Computed values

compound & space group & theory & imaginary dielectric function ε2 (interband only) at 0.5 eV & imaginary dielectric function ε2 (interband only) at 0.75 eV & imaginary dielectric function ε2 (interband only) at 1 eV & imaginary dielectric function ε2 (interband only) at 1.25 eV & imaginary dielectric function ε2 (interband only) at 1.5 eV & imaginary dielectric function ε2 (interband only) at 2 eV \\
\hline
SrPdZn6 & P4/mmm & r²SCAN & 68 & 42 & 35 & 37 & 35 & 11 \\